Calculated properties

O-deficient site (V_O) with added S close to the a-SiO2/a-InGaZnO4 interface, a-InGaZnO4 side of interface 1, d = 1.3 Å; TASK (remark: one site in one model; the passivant doesn't stay bonded at the defect; includes a wider rearrangement of the stack; an unsure charge correction; its depth differs with its charge; the same calculation in HSE06 missed its lab check); Fermi level above the amorphous InGaZnO4 VBM at which charge states +6 and 0 have equal formation energy: 1.08 eV